SrCa2Al in P4/mmm, (110) surface, 5.3 Å film / PBEsol / electron work function 2.81 eV
Au4Ag3Sn2(100) in No. 12, 13.1 Å slab / r2SCAN / electron work function 4.39 eV
La4In2O(100) in No. 139, 9.8 Å slab / HSE06 / electron work function 2.57 eV
Pt3Pd2Zn4(10-11) in No. 164, 10.1 Å slab / BLYP / electron work function 3.99 eV
Ba3CaMg(001) in No. 63, 9.3 Å slab / r2SCAN / electron work function 2.49 eV
MnFeAs(110) in No. 216, 9.6 Å slab / MS-PBEl (remark: doubtful) / electron work function 4.23 eV
Sr2BiF2(101) in No. 139, 7.8 Å slab / HSE06 (remark: doubtful) / electron work function 2.14 eV
Ba8CuGa2(110) in No. 12, 10.8 Å slab / PBEsol / electron work function 2.30 eV